Simulation summary

| Crystal | System | Method | ∫(ρ↑ − ρ↓) dV over the atom's Voronoi cell [electrons] | PAW-sphere s spin population of the atom [electrons] | l = 1 component of the spin population in the atom's PAW sphere [electrons] | d contribution to the site's PAW-sphere spin magnetisation [electrons] |
|---|---|---|---|---|---|---|
| Si-I | Cr-Al pair (Cr$_{\mathrm{i}}$–Al$_{\mathrm{Si}}$), charge +1, spin 2, about Cs symmetry, nucleus: Si with 4 Si at 2.33 to 2.41 Å and 1 Cr at 2.55 Å, 2.55 Å from the atom with the most spin | HSE06 hybrid DFT | 0.047 | -0.004 | 0.003 | 0.008 |